BaSnGeO5 in C2/c, valence-band holes
functional: r²SCAN+SOC
(PF/τ)_max (300 K): 13 ×10¹⁰ W/(m K² s)
(PF/τ)_max (600 K): 19 ×10¹⁰ W/(m K² s)
(PF/τ)_max (900 K): 20 ×10¹⁰ W/(m K² s)

antifluorite Rb2S in Fm-3m, electron carriers
functional: r²SCAN+SOC
(PF/τ)_max (300 K): 2.5 ×10¹⁰ W/(m K² s)
(PF/τ)_max (600 K): 6.9 ×10¹⁰ W/(m K² s)
(PF/τ)_max (900 K): 12 ×10¹⁰ W/(m K² s)